DFT results

1. rhombohedral WMo(BO₃)₂ (space group R3̄, #148), temperature: 300, grain: 20: r²SCAN+U share of the heat-carrying phonons' scattering that is by four-phonon collisions at 300 K by the Boltzmann equation in r2SCAN+U 2.9 %, free path beyond which half of the heat is carried at 300 K by the Boltzmann equation in r2SCAN+U 107.7 nm
2. KMoO2 (space group R-3m), temperature: 300: r²SCAN+U share of the heat-carrying phonons' scattering that is by four-phonon collisions at 300 K by the Boltzmann equation in r2SCAN+U 30.6 %, free path beyond which half of the heat is carried at 300 K by the Boltzmann equation in r2SCAN+U 18.9 nm